intermetallic BaIr2GaSn(1 0 0) slab (space group P4/nmm), 6.6 Å slab / WC / E_vac − EF 3.6 eV
In3Ga5Se6S2 (space group Pm), neutral Se vacancy (site 5 of 6), 32-atom cell, from the pure elements / rVV10 / energy of formation 1.8 eV
Zr4PdPt3Ge4 (zirconium palladium platinum germanide) (space group Pm) / MACE-MPA-0 (machine-learned potential) / volume 17 Å³ per atom
Cs4RuO4 (space group I4/m), (100) surface, 17.0 Å film / HSE06 (remark: not the ground state) / net spin moment 0.2 μB per atom
rock-salt AmP(1 1 0) slab, 8.0 Å slab / HSEsol (remark: doubtful: it includes the strain energy of another functional's geometry) / surface energy per unit area 1.0 J/m²
RbAgS3 (rubidium silver sulfide) (space group C2/c), (0 0 1) surface, 14.0 Å slab / HSE06 / EA 2.5 eV
PrIrGe (praseodymium iridium germanide) (space group Pnma), (0 1 0) surface, 4.4 Å slab / PBEsol+SOC / surface energy per unit area 1.2 J/m²
α2-Ti3Al, substitutional rhodium impurity at the aluminum site, 1 out of 6 / r²SCAN / substitutional energy 0.5 eV
hexagonal close-packed Al, substitutional germanium, doped with 3.12% germanium / r²SCAN / lattice parameter a 2.815 Å / c 4.682 Å / average bond length at the dopant site (12 nearest neighbors) 2.842 Å / per-atom volume change ΔV/V0 0.488 %
Ti2Hf2MoC5 (space group R-3m), V substituting for Hf, 1 in 8 / GGA-PBEsol / average DOS within approximately ±0.4 eV of the Fermi level 0.277 states/eV per atom
Mg2GaPN4 (space group Pmn21), substitutional sulfur impurity at the nitrogen site (site 3 of 3), 1 out of 16 / HSE06 (remark: doubtful: it includes the strain energy of another functional's geometry) / substitutional energy 2.7 eV
intermetallic Nb3Mo9Al4 (space group P-4m2), neutral molybdenum vacancy (site 3 of 3), 32-atom cell, μi = μi(pure element) / HSE06 (remark: doubtful: it includes the strain energy of another functional's geometry) / energy of formation 3.4 eV
Si3C2Ge (space group Pmn21) / GGA-PBEsol / volume 13 Å³ per atom
VMn3Te8 (vanadium manganese telluride), 2D form / r²SCAN / E_vac − EF 5.0 eV
CaInN (calcium indium nitride), slab cut parallel to the (100) plane, approximately 11 Å thick, indexed in the ordered unit cell, with Hg on the outermost In sites / HSE06 / E_vac − EF 3.6 eV
bcc Na, substitutional zirconium, 1 out of 32 / r²SCAN (remark: doubtful: the k-mesh, or the interpolation on it, may be too coarse) / average DOS within approximately ±0.4 eV of the Fermi level 0.643 states/eV per atom
Ba2Se3S (space group P1) / HSE06 / E_f -1.6 eV atom⁻¹
intermetallic LaYRuCu (space group F-43m) / WC (remark: doubtful: it includes the strain energy of another functional's geometry) / E_f -0.2 eV atom⁻¹
intermetallic Hf3Co2Zn3 (space group P31m), substitutional nickel impurity at the cobalt site, 1 out of 6 / r²SCAN / lattice parameter a 6.749 Å / c 3.258 Å / average bond length at the dopant site (9 nearest neighbors) 2.634 Å / per-atom volume change ΔV/V0 0.252 %
intermetallic Mg2Y3Sc (space group P4/mmm) / HSE06 / average DOS within approximately ±0.2 eV of the Fermi level 1.028 states/eV per atom
intermetallic Sc3Cu2Al(1 0 1) slab (space group P4/mmm), 6.1 Å slab / GGA-PBEsol (remark: doubtful) / average DOS within approximately ±0.2 eV of the Fermi level 1.127 states/eV per atom
Ba3NiO4 (space group R-3c), Cr substituting for Ni, 1 in 4 / EV93 / calculated largest Eg near the Fermi energy 0.955 eV / calculated energy separation between the highest filled and lowest empty states 0.075 eV
intermetallic Ti4Mo (space group P-1) / r2SCAN+SOC / average DOS within approximately ±0.4 eV of the Fermi level 1.292 states/eV per atom
orthorhombic CsPbCl3 (space group Pnma), neutral Cl vacancy (site 2 of 2), 40-atom cell / GGA-PBEsol / calculated largest Eg near the Fermi energy 1.710 eV / calculated energy separation between the highest filled and lowest empty states 0.000 eV
Bi2Si3O9 (space group P63/m), substitutional yttrium impurity at the bismuth site, 1 out of 4 / HSE06 / calculated largest Eg near the Fermi energy 5.253 eV / calculated energy separation between the highest filled and lowest empty states 5.253 eV
HfZrCSi(1 1 0) slab (space group P4/mmm), 7.5 Å slab / HSE06 / average DOS within approximately ±0.2 eV of the Fermi level 0.201 states/eV per atom
Na4MgGe2Se6 (space group C2), substitutional lithium impurity at the sodium site (site 4 of 4), 1 out of 8 / MACE-MPA-0+D3(BJ) (machine-learned potential) / substitutional energy 0.1 eV
BaSr2CrF8 (barium strontium chromium fluoride) (space group P-1) / HSE06 / volume 17 Å³ per atom
Cd2SnO4 (cadmium tin oxide) (space group C2/m), (1 0 0) surface, 10.0 Å slab / r2SCAN+rVV10 / surface energy per unit area 0.9 J/m²
BaSr2Ru3O9 (barium strontium ruthenium oxide) (space group R3m) / LDA / average DOS within approximately ±0.4 eV of the Fermi level 0.595 states/eV per atom
LaBiO3 (lanthanum bismuth oxide) (space group P21/c), (0 1 0) surface, 6.3 Å slab / HISS+SOC / calculated band gap Eg 4.0 eV
Mo3CoNi2Si3 (molybdenum cobalt nickel silicide) (space group Imm2), (0 1 0) surface, 4.0 Å slab / r²SCAN / E_vac − EF 4.7 eV